First-principles data

Calculations on titanium on a lattice site (Ti<sub>Cu</sub>) in Cu (Fm-3m, #225) with RPBE + defect scattering theory yield a dilute-limit defect resistivity per at.% of 11.6 μΩ cm per at.%. Calculations on the Ti-doped (21-31) twin boundary in hcp Ru (substituting for Ru, 3.21 solute atoms per nm²) with PBEsol + Landauer transport (remark: the same calculation in r2SCAN missed its lab check on pure metals' clean boundaries; may not be converged) yield a solute-induced increase in specific grain boundary resistance of 0.104 fΩ m², an ASR (area-specific resistance) of 0.871 fΩ m², a mean electron reflection probability of 56.8 % and an areal Landauer conductance of 0.6519 ×10¹⁵ S/m². With r2SCAN+rVV10 on rescaled rev-vdW-DF2 geometries, we obtain for a single Nb_Al defect in the first atomic layer of IrAl(110) (Al/Ir termination) (remark: the same calculation in rev-vdW-DF2 missed its lab check on pure metals) an E<sub>sub</sub> (Nb replacing Al, solid Nb and Al as references) of 0.90 eV and a segregation energy ΔE<sub>seg</sub> referenced to a like site 4.4 Å beneath the surface (negative values favour this site) of -0.90 eV. With PBEsol on HSE06 geometries, we obtain for a vacancy on the oxygen sublattice (V<sub>O</sub>) in θ-Al<sub>2</sub>O<sub>3</sub> (charge +1, spin 1/2, on the O site with 3 Al at a mean 1.83 Å, about Cs symmetry, nucleus: Al with 3 O at 1.74 to 1.77 Å, with the most spin) (remark: this charge is never the stable one; the isotropic part lacks core polarization) an a<sub>iso</sub>(²⁷Al) of 445 MHz and a b(²⁷Al) = (A<sub>∥</sub> − A<sub>iso</sub>)/2 of 26.2 MHz. With RPBE//r2SCAN+rVV10, we obtain for the ligand transfer F* + SnCl4 → Cl* + SnFCl3, which hands Cl to a top Hf atom (originally bonded to 5 F and 1 O) on amorphous HfO<sub>2</sub> with 6.7×10¹⁴ F atoms/cm² (1.19 nm² cell) (remark: r2SCAN+rVV10 missed its lab check on barriers; a higher saddle may lie on the way; a lower path may exist; one patch of a glass that a learned potential made; the barrier may be largely the molecule's release from another site; the surface is metastable, as it has a lower form) an intrinsic activation energy (relative to the adsorbed reactant) of 0.89 eV, a relative energy of the transition state, with the separated reactants as zero of 1.15 eV, a transition-state energy relative to the adsorbed products of 0.34 eV and an overall barrier including desorption (largest rise from any state to a later one) of 1.15 eV. With CCSD(T)//ωB97X-D3(BJ), we obtain for the gas-phase dissociation GaH3(py) → GaH3 + pyridine (py: pyridine) (remark: not checked against measurements) a 0 K bond dissociation energy of 0.99 eV. Calculations on ZnEt2 adsorbed on Ge(100)-(2×1), with one OH and one H on each dimer, and every OH on the same side of the row (coverage 0.78 per nm², intact) with RPBE-D3//r2SCAN+rVV10 (remark: not checked against measurements; at best metastable, as a reacted form is lower in r2SCAN+rVV10) yield an E<sub>ads</sub> (negative for stable adsorption) of -0.69 eV. Calculations on a Ga atom (neighbours O at 1.85, 1.88 and 1.89 Å; nearest metal Ga at 3.04 Å; 1.84 Å from the defect) with the most spin in its sphere at an O vacancy holding one H (charge 0; as H on metal; the missing O was bonded to 2 Ga and 1 Zn; nearest metals Ga at 1.8 Å, Ga at 2.1 Å, Zn at 2.4 Å, Ga at 3.6 Å and Ga at 3.6 Å) in a-Ga-Zn-O (cation ratio Ga:Zn = 2:1) with HSE06 on r2SCAN geometries (remark: a learned potential made the glass; it may ionize in a larger cell; this form is never the stable one in HSE06) yield a l = 0 component of the spin population in the atom's PAW augmentation sphere of 0.196 electrons, a p-orbital spin population in the atom's PAW sphere of 0.119 electrons and a l = 2 spin population in the atom's PAW augmentation sphere of 0.005 electrons. Calculations on an In atom (neighbours O at 2.13, 2.19, 2.20, 2.20 and 2.27 Å; H at 1.94 Å; nearest metal Zn at 3.15 Å; 1.94 Å from the defect) at an O vacancy holding two H (charge +2; as one H on metal and a hydroxyl; the missing O was bonded to 3 In and 1 Ga; nearest metals In at 2.1 Å, In at 2.2 Å, Ga at 2.3 Å, In at 2.4 Å and Ga at 3.4 Å) in InGaZnO<sub>4</sub> with an amorphous structure with HSE06 ΔSCF on r2SCAN geometries (remark: not checked against measurements; a learned potential made the glass; without the cell's charged background, about 0.2 eV higher per unit of positive charge) yield an In 3d core-level binding energy shift relative to the In average in the defect-free film of 0.11 eV. With r2SCAN+rVV10, we obtain for the reaction SnCl4(g) + H* → SnCl3* + HCl(g) (exchange with a surface group; the two bonds swap partners) at a surface Si atom at a step's edge on H-terminated Si(001)-(2×1) with nonrebonded SB steps (4.73 nm² cell) a Sn-Si internuclear distance across the new bond in the optimized product structure of 2.63 Å. With r2SCAN-D4//ωB97X-D3(BJ), we obtain for the gas-phase dissociative ionization e⁻ + InCl3(OMe2) → InCl2(OMe2)⁺ + Cl + 2 e⁻ (remark: not checked against measurements) a thermochemical onset at 0 K of 10.94 eV. Calculations on a Hf atom (in C11H13Hf; bonded to 11 C, and to O of the surface) of reacted HfCp2Me2 (split into C11H13Hf (on O) and CH3 (on Si)) on dried amorphous SiO2, with strained, exposed Si and 1.4 free OH per nm² (coverage 0.69 per nm²) with HSE06 ΔSCF on r2SCAN+rVV10 geometries (remark: not checked against measurements; one small patch, and a learned potential made the glass; the surface is metastable, as it has a lower form; other products may be lower; less sure for a transition metal in a compound) yield a core-level Hf 4f7/2 binding-energy shift (relative to Hf bonded to 12 C in gaseous HfCp2Me2) of 0.46 eV. With DFT-r2SCAN, we obtain for a chlorine-on-calcium substitution (Cl<sub>Ca</sub>) in Al<sub>2</sub>Ca (Fd-3m, #227) (remark: not checked against measurements) an E<sub>f</sub> − E<sub>f</sub>,min for Cl sites, Al-rich limit bounded by zero native defect formation energy of 0.00 eV, an E<sub>f</sub> − E<sub>f</sub>,min for Cl sites, Ca-rich limit bounded by zero native defect formation energy of 2.68 eV and a formation energy relative to the most stable Cl site, at the midpoint of the chemical potential range of 0.97 eV. Calculations on the gas-phase dissociation MoCl5(SH) → MoCl4(SH) + Cl with r2SCAN-D4//ωB97X-D3(BJ) (remark: not checked against measurements) yield a 0 K bond dissociation energy of 1.34 eV. With TASK on r2SCAN+rVV10 geometries, we obtain for a shorted MIM structure with TiN(001) plates and a (001)-oriented P4mm BaTiO<sub>3</sub> insulator (16 cation planes thick, ending in TiO2 below and BaO above, rock-salt TiN strained to fit the film, abrupt single-domain model, polarized away from the top interface) (remark: not checked against measurements; the electrode is strained by up to 6.1%; carriers spilled into the film in r2SCAN+rVV10, so barriers and fields reflect a pinned band edge, not the interface; rough, as the potential in the film isn't linear) an E<sub>z</sub> in the film (+z along the out-of-plane polarization) of 1.4 MV/cm. With r2SCAN+rVV10, we obtain for rutile-phase TiO<sub>2</sub> ((110) film at -1% biaxial strain, space group Imma, the ideal rutile cell's axes a ≤ b) (remark: not checked against measurements) an a of 4.572 Å, a unit-cell edge length b of 4.572 Å, a lattice parameter c of 2.921 Å, a volume per f.u. of 30.53 Å^3 and a largest cell-angle deviation Δθ<sub>max</sub> from 90° of 0.9 degrees. With r2SCAN-D4//ωB97X-D3(BJ), we obtain for the gas-phase dissociation MoF5(NHtBu) → MoF5 + NHtBu (remark: not checked against measurements) a 0 K bond dissociation energy of 2.38 eV. With ωB97M-V//ωB97X-D3(BJ), we obtain for the gas-phase dissociative ionization e⁻ + GaMe3(NH3) → GaMe3⁺ + NH3 + 2 e⁻ (remark: not checked against measurements) a thermochemical onset at 0 K of 9.23 eV. With PBEsol ΔSCF on r2SCAN+rVV10 geometries, we obtain for the clean rutile GeO<sub>2</sub>(110) surface (remark: its lab check passed, but had no case like this) an O 1s core-level binding energy of an interior atom about 6 Å below the surface (relative to vacuum, calibrated against one experimental peak) of 537.93 eV. Calculations on the gas-phase reaction WO(OH)4 → WO(OH)3 + OH with a collision-limit estimate on r2SCAN-D4//PBE0-D3(BJ) (remark: not checked against measurements) yield a log10 of the upper limit to the high-pressure-limit rate constant (s⁻¹) at 200 °C of -26.2, a log10 of the upper limit to the high-pressure-limit rate constant (s⁻¹) at 300 °C of -18.4 and a log10 of the upper limit to the high-pressure-limit rate constant (s⁻¹) at 400 °C of -13.0. With DFT-r2SCAN, we obtain for vacancy-assisted indium migration in NiAl (Pm-3m, #221) (on Al's site, paired with a vacancy of Al) a Bader charge on In at the saddle point of 0.27 e, a magnetic moment of In at the transition state of 0.0 μB, a transition-state relaxation volume of 7.2 Å^3, a minimum In-Ni distance at the transition state of 2.55 Å and a minimum In-Al distance at the transition state of 2.85 Å. With r2SCAN+rVV10, we obtain for the Ba<sub>3</sub>Ti<sub>2</sub>O<sub>7</sub> member of the Ruddlesden-Popper homologous series (stress-free, space group Fmm2) (remark: not checked against measurements) a mean bond distance around Ba of 2.802 Å, a length of the shortest bond to any barium atom of 2.736 Å, an effective coordination number of Ba of 9.9, a largest Ba displacement magnitude u<sub>max</sub> from ideal positions of 0.07 Å, a mean bond distance around Ti of 1.972 Å and a length of the shortest bond to any titanium atom of 1.900 Å. With a collision-limit estimate on ωB97M(2)//PBE0-D3(BJ), we obtain for the gas-phase reaction CHF3 → CF3 + H (remark: not checked against measurements) a log10 of the upper limit to the high-pressure-limit rate constant (s⁻¹) at 200 °C of -32.3, a log10 of the upper limit to the high-pressure-limit rate constant (s⁻¹) at 300 °C of -23.6 and a log10 of the upper limit to the high-pressure-limit rate constant (s⁻¹) at 400 °C of -17.6. Calculations on the decomposition of surface-bound H<sub>2</sub>O<sub>2</sub> to surface-bound OOH and hydrogen adatom on Rh(111) with harmonic transition-state theory on rev-vdW-DF2 (remark: this method missed its lab check on barriers; only an estimate, as no saddle converged; further bonds break past the saddle) yield a log10 of the forward rate constant in s⁻¹ at 200 °C of 9.1, a log10 of the forward rate constant in s⁻¹ at 300 °C of 9.6, a log10 of the forward rate constant in s⁻¹ at 400 °C of 10.0 and a log10 of the reaction probability per gas-surface collision at 300 °C of -0.7. With r2SCAN with HSE06 band edges, we obtain for a ruthenium-on-tantalum substitution (Ru<sub>Ta</sub>) in anosovite-type Ta<sub>3</sub>N<sub>5</sub> (on the 8f site with 6 N neighbours at a mean 2.09 Å, with the pure elements as reservoirs) (remark: not checked against measurements) a defect formation energy at mid-gap of 6.03 eV and a favored charge state for the Fermi level at the gap center of 0.00 e. Calculations on the dissociative (e,2e) reaction of gas-phase CCl<sub>4</sub> leading to neutral CCl<sub>3</sub> and the Cl⁺ ion with ωB97M-V//ωB97X-D3(BJ) yield a thermochemical onset at 0 K of 15.91 eV. Calculations on the reaction Ti(N(CH3)2)2Cl2* + Al(N(CH3)2)2* → Al(N(CH3)2)2Cl* + Ti(N(CH3)2)2Cl* on Al-terminated Al3Ti(110) with r2SCAN+rVV10//rev-vdW-DF2 (remark: the same calculation in rev-vdW-DF2 missed its lab check; may include the slab's own magnetism) yield an activation barrier with respect to the separately adsorbed reactants of 0.88 eV. With HSE06 on r2SCAN geometries, we obtain for an O atom (bonded to 4 In; 3.65 Å from the defect) at an O vacancy (charge +2; the missing O was bonded to 1 In, 2 Ga and 1 Zn; nearest metals Zn at 2.0 Å, In at 2.1 Å, Ga at 2.2 Å, Ga at 2.3 Å and In at 3.7 Å) in amorphous phase of In-Ga-Zn-O with 3:1:2 cation stoichiometry (remark: such values missed their lab check; a learned potential made the glass; includes a lasting rearrangement of the glass) a NQCC C_Q for ¹⁷O of -3.01 MHz. With LAK on r2SCAN geometries, we obtain for an O atom (neighbours Ga at 1.84 Å (which has 4 O), Zn at 1.88 Å (4 O), In at 2.13 Å (5 O); 3.94 Å from the defect) at interstitial H (charge -1; as H on metal; nearest metals Zn at 1.7 Å, Ga at 1.7 Å, Ga at 3.1 Å, Ga at 3.4 Å and Zn at 3.5 Å) in amorphous phase of In-Ga-Zn-O with 2:2:1 cation stoichiometry (remark: such values missed their lab check; a learned potential made the glass; usually not the lowest form at this charge) a NQCC C_Q for ¹⁷O of 3.53 MHz and an EFG asymmetry parameter η of 0.39. With rev-vdW-DF2, we obtain for CF<sub>3</sub>COOH on Mo(110) with one threefold-hollow O per two surface Mo atoms in a (2×1) arrangement (coverage 0.89 per nm², intact) (remark: at best metastable, as a reacted form is lower in r2SCAN+rVV10) a closest bonding distance of adsorbate O to surface Mo of 2.27 Å. Calculations on HBr* dissociation to Br* + H* over the Si-terminated C54-TiSi<sub>2</sub>(111) slab with RPBE//rev-vdW-DF2 (remark: not checked against measurements) yield a ΔE<sub>rxn</sub> (species adsorbed separately) of -0.99 eV. With RPBE at r2SCAN's lattice, we obtain for a beryllium–chlorine defect pair (Be<sub>Ga</sub>–Cl<sub>O</sub>) in β-Ga<sub>2</sub>O<sub>3</sub> (C2/m, #12) (charge 0, at a 4-fold site of Ga and a 3-fold site of O, Cs symmetry, local vibrational mode: the highest of 2) (remark: its lab check passed, but had no case like this) a harmonic vibrational wavenumber of 884 cm⁻¹.